According to r2SCAN with spin–orbit coupling, electrons in monoclinic Cl₃In in No. 12 has a highest power factor normalised by the relaxation time at 300 K with a Seebeck coefficient of magnitude no less than 100 microvolts per K of 2.9 ×10¹⁰ W/(m K² s) and a highest power factor normalised by the relaxation time at 600 K with a Seebeck coefficient of magnitude no less than 100 microvolts per K of 12 ×10¹⁰ W/(m K² s).

According to r2SCAN with spin–orbit coupling, MgCdSi2P4 in I-4 has an intrinsic S at 900 K of -476 uV/K.